DFT results

[DFT (r2SCAN)] rutile germanium dioxide, H hopping between interstitial positions, path: the lowest for long-range travel along one line, charge +1 (remark: not checked against measurements): E_m(ΔV/V_0 = -1.5%, hydrostatic strain) = 0.697 eV, E_m(ΔV/V_0 = +1.5%, hydrostatic strain) = 0.709 eV, activation energy for migration under -2% biaxial strain in the (001) plane = 0.707 eV, activation energy for migration under +2% biaxial strain in the (001) plane = 0.689 eV, activation energy for migration in the most favorable orientation, uniaxially stressed along [100] to -1% strain = 0.733 eV, activation energy for migration in the most favorable orientation, uniaxially stressed along [100] to +1% strain = 0.729 eV
[DFT (r2SCAN)] θ-Al2O3 (C2/m), Mg migration by the interstitial mechanism, path: the lowest for long-range travel along one line, charge +2 (remark: a rival form or path lies close; not checked against measurements): E_m(ΔV/V_0 = -1.5%, hydrostatic strain) = 0.536 eV, E_m(ΔV/V_0 = +1.5%, hydrostatic strain) = 0.485 eV, activation energy for migration under +2% biaxial strain in the (001) plane = 0.435 eV, migration energy at -1% strain under uniaxial stress along [100] = 0.514 eV, migration energy at +1% strain under uniaxial stress along [100] = 0.512 eV
[DFT (r2SCAN)] baddeleyite-type hafnium oxide, Ni hopping between interstitial positions, path: the lowest for long-range travel within one plane, charge 0 (remark: not checked against measurements): E_m(ΔV/V_0 = -1.5%, hydrostatic strain) = 1.976 eV, E_m(ΔV/V_0 = +1.5%, hydrostatic strain) = 1.683 eV, activation energy for migration under -2% biaxial strain in the (001) plane = 2.046 eV, activation energy for migration under +2% biaxial strain in the (001) plane = 1.585 eV, migration energy at -1% strain under uniaxial stress along [100] = 1.909 eV, migration energy at +1% strain under uniaxial stress along [100] = 1.756 eV
[DFT (r2SCAN)] HfZrO₄ (HZO) (Pc, monoclinic), Ag hopping between interstitial positions, an ordered alloy, path: the lowest for long-range travel along one line, charge +2 (remark: a rival form or path lies close; the supercell may bias an open shell's anisotropy; not checked against measurements): E_m(ΔV/V_0 = -1.5%, hydrostatic strain) = 1.743 eV, E_m(ΔV/V_0 = +1.5%, hydrostatic strain) = 1.589 eV, activation energy for migration under -2% biaxial strain in the (001) plane = 1.858 eV, activation energy for migration under +2% biaxial strain in the (001) plane = 1.550 eV, migration energy at -1% strain under uniaxial stress along [100] = 1.736 eV, migration energy at +1% strain under uniaxial stress along [100] = 1.599 eV